HISS run on diamond cubic Si [#227], iron–boron defect pair (Fe_i–B_Si), spin magnetic moments of 4 and 3 μB in charge states +1 and 0, respectively (remark: such values missed their lab check) finished: relaxation energy in charge state +1, from the equilibrium geometry of charge state 0 = 0.10 eV, mean number of phonons emitted (Huang–Rhys factor) on relaxing in charge state +1 from the charge 0 geometry = 4.1, effective harmonic phonon energy of the q = +1 potential energy curve in the +1/0 configuration coordinate diagram = 26 meV, relaxation energy in charge state 0, from the equilibrium geometry of charge state +1 = 0.11 eV, mean number of phonons emitted (Huang–Rhys factor) on relaxing in charge state 0 from the charge +1 geometry = 4.2, effective harmonic phonon energy of the q = 0 potential energy curve in the +1/0 configuration coordinate diagram = 27 meV
HSE06 run on c-In2O3, iridium dopant on an indium site, In site in a shell of 6 O, mean radius 2.18 Å, charge states +1 and 0 with net moments of 1 μB and 0 μB respectively (remark: such values missed their lab check) finished: relaxation energy in charge state +1, from the equilibrium geometry of charge state 0 = 0.70 eV, mean number of phonons emitted (Huang–Rhys factor) on relaxing in charge state +1 from the charge 0 geometry = 13, effective harmonic phonon energy of the q = +1 potential energy curve in the +1/0 configuration coordinate diagram = 48 meV, relaxation energy in charge state 0, from the equilibrium geometry of charge state +1 = 0.71 eV, mean number of phonons emitted (Huang–Rhys factor) on relaxing in charge state 0 from the charge +1 geometry = 14, effective harmonic phonon energy of the q = 0 potential energy curve in the +1/0 configuration coordinate diagram = 46 meV
r²SCAN run on 4H-SiC [#186], fluorine–silicon defect pair (F_i–Si_C), k configuration on the C sublattice, M(q = +3) = 0 μ_B, M(q = +2) = 1 μ_B (remark: one charge is never the lowest (negative U); such values missed their lab check) finished: relaxation energy in charge state +3, from the equilibrium geometry of charge state +2 = 1.32 eV, mean number of phonons emitted (Huang–Rhys factor) on relaxing in charge state +3 from the charge +2 geometry = 28, effective harmonic phonon energy of the q = +3 potential energy curve in the +3/+2 configuration coordinate diagram = 45 meV, effective harmonic phonon energy of the q = +2 potential energy curve in the +3/+2 configuration coordinate diagram = 36 meV
r²SCAN run on alpha-quartz SiO2 [P3221], Tc on Si's site, net spin 1 μB at charge +2 and 2 μB at charge +1 (remark: from an extrapolated curve; such values missed their lab check) finished: relaxation energy in charge state +2, from the equilibrium geometry of charge state +1 = 0.97 eV, mean number of phonons emitted (Huang–Rhys factor) on relaxing in charge state +2 from the charge +1 geometry = 22